First-principles data

According to DFT (r2SCAN), the (131) surface of ScPt2Si [Cmcm] has a work function of 4.28 eV.
At the DFT (r2SCAN) level, the SmPt2Si2 (1 1 1) surface [#129] shows a work function of 4.18 eV.
At the DFT (r2SCAN) level, the (111) surface of Pt4Si [P4/nmm] shows a work function of 5.21 eV.